Calculated properties

Compound; Space group; Case; Functional; Result; experimental value
tetragonal sodium indium gallium telluride Na2InGaTe4; #82; -; r²SCAN; bulk modulus 22 GPa; -
tetragonal Sr2GeP4; #122; gap: G0W0, wavelength: 808, thickness: 500; r2SCAN with independent particles and G0W0's gap, at long wavelengths; "long-wave refractive index by independent particles 2.91; long-wave birefringence by independent particles 0.138"; -
orthorhombic KHg2 intermetallic; #69; -; r²SCAN; "density 7.66 g/cm³; energy above competing phases 10 meV/atom; cohesive energy 0.88 eV/atom; states at Fermi level 0.54 per eV per atom"; KHg2 (α, KHg2 type, orthorhombic, Imma): density 7.95 g/cm³
orthorhombic TiCo2Ni intermetallic; #63; -; r²SCAN; bulk modulus 183 GPa; -
hexagonal LaMn3Ni2 intermetallic; #191; -; r²SCAN; "largest atomic moment 3.81 μB; magnetisation 0.44 T; size of the spin polarisation at Fermi level 20 %; lead of parallel spins over the best other order -32 meV per magnetic atom"; -
rhombohedral cadmium carbodiimide; #166; -; r2SCAN+rVV10; formation energy -0.05 eV per atom; -
monoclinic Fe(SeO4)F; #15; -; r²SCAN; magnetic moment 0.00 μB per atom; -
rhombohedral titanium molybdenum boride Ti2MoB6; #166; -; r²SCAN; magnetic moment 0.00 μB per atom; -